wurtzite AlN (P63mc), Pt on Al's site, charge -1, spin 1, about Cs symmetry, nucleus: Al with 4 N at 1.82 to 1.90 Å, 3.04 Å from the atom with the most spin, mean of 2 alike | HSE06 hybrid DFT | quadrupole coupling eQVzz/h of ²⁷Al: -5.14 MHz | field-gradient asymmetry η: 0.20 | net spin on the atom (in its Voronoi cell): 0.012 electrons | net s spin on the atom (in its PAW sphere): 0.001 electrons | net p spin on the atom (in its PAW sphere): 0.001 electrons | net d spin on the atom (in its PAW sphere): 0.003 electrons
alpha-Al₂O₃ (#167), Zr-Si pair (Zr_Al–Si_Al), charge +1, spin 1/2, about C1 symmetry, nucleus: Al with 6 O at 1.84 to 1.98 Å, 3.66 Å from the atom with the most spin | r2SCAN on HSE06 geometries (remark: this charge is never the stable one; the sign means little, as η is near 1) | quadrupole coupling eQVzz/h of ²⁷Al: -2.49 MHz